First-principles data

* 4H-carborundum, (Si_{C} + B_{C}) complex, 4H polytype, charge 0, spin 1/2, on the quasi-cubic site of C and the quasi-cubic site of C, about C1 symmetry, nucleus: Si with 4 C at 1.88 to 1.89 Å, 4.78 Å from the atom with the most spin: PBEsol on HSE06 geometries (remark: the isotropic part lacks core polarization) isotropic hyperfine interaction with the ²⁹Si nucleus -9.96 MHz, ²⁹Si anisotropic HFCC A_aniso (A∥ = A_iso + 2A_aniso) -1.81 MHz
* diamond cubic elemental silicon, (Zn_{Si} + S_{Si}) complex, charge +1, spin 1/2, about Cs symmetry, nucleus: Si with 4 Si at 2.35 to 2.37 Å, 2.36 Å from the atom with the most spin, mean of 2 alike: HSE06 (remark: probably depends on the cell's size; the isotropic part lacks core polarization) isotropic hyperfine interaction with the ²⁹Si nucleus -6.68 MHz, ²⁹Si anisotropic HFCC A_aniso (A∥ = A_iso + 2A_aniso) -5.48 MHz
* zinc-blende SiGe, point defect Zn_{i}, an ordered alloy, charge +1, spin 1/2, about Td symmetry, nucleus: Si with 4 Ge at 2.40 Å, 4.63 Å from the atom with the most spin, mean of 12 alike: DD-PBE0 on HSE06 geometries (remark: the isotropic part lacks core polarization) isotropic hyperfine interaction with the ²⁹Si nucleus -4.02 MHz, ²⁹Si anisotropic HFCC A_aniso (A∥ = A_iso + 2A_aniso) -1.17 MHz
* hafnon (hafnium(IV) silicate), point defect Fe_{Hf}, charge -1, spin 5/2, about D2d symmetry, nucleus: Si with 4 O at 1.62 to 1.63 Å, 3.56 Å from the atom with the most spin, mean of 4 alike: HSE06 (remark: the isotropic part lacks core polarization) isotropic hyperfine interaction with the ²⁹Si nucleus -2.25 MHz, ²⁹Si anisotropic HFCC A_aniso (A∥ = A_iso + 2A_aniso) -0.55 MHz
* alpha-quartz silicon(IV) oxide, (Sn_{Si} + Al_{Si}) complex, charge 0, spin 1/2, about C1 symmetry, nucleus: Si with 4 O at 1.61 to 1.62 Å, 3.68 Å from the atom with the most spin: HSE06 (remark: HSE06, which gave the structure, may spread the hole too far; the isotropic part lacks core polarization) isotropic hyperfine interaction with the ²⁹Si nucleus 9.14 MHz, ²⁹Si anisotropic HFCC A_aniso (A∥ = A_iso + 2A_aniso) -0.71 MHz
* beta-trisilicon tetranitride, point defect Ag_{i}, charge 0, spin 1/2, about C3h symmetry, nucleus: Si with 4 N at 1.72 to 1.77 Å, 2.71 Å from the atom with the most spin, mean of 3 alike: HSE06 (remark: the isotropic part lacks core polarization) isotropic hyperfine interaction with the ²⁹Si nucleus 3.87 MHz, ²⁹Si anisotropic HFCC A_aniso (A∥ = A_iso + 2A_aniso) -1.01 MHz
* zircon (ZrSiO4), (Vac_{O} + Vac_{O}) complex, charge +1, spin 1/2, about C2v symmetry, nucleus: Si with 2 O at 1.65 Å, with the most spin: r²SCAN on HSE06 geometries (remark: the isotropic part lacks core polarization) isotropic hyperfine interaction with the ²⁹Si nucleus 34.1 MHz, ²⁹Si anisotropic HFCC A_aniso (A∥ = A_iso + 2A_aniso) -33.7 MHz
* w-aluminium nitride, (N_{i} + Si_{Al}) complex, charge -1, spin 1/2, about C1 symmetry, nucleus: Si with 4 N at 1.71 to 1.85 Å, part of the defect and with the most spin: DD-PBE0 on HSE06 geometries (remark: this charge is never the stable one; the isotropic part lacks core polarization) isotropic hyperfine interaction with the ²⁹Si nucleus -333 MHz, ²⁹Si anisotropic HFCC A_aniso (A∥ = A_iso + 2A_aniso) -29.4 MHz